Formula; Symmetry; Theory; Magnetic moment [μB per atom]
orthorhombic Fe2Pd7; #69; DFT (r2SCAN); 1.01
MnInZrTe3; Cmcm; r²SCAN+rVV10; 0.00
monoclinic KAgBiCl6; #5; r²SCAN+rVV10; 0.00
rhombohedral Sc4Zn3Al; #166; DFT (r2SCAN); 0.00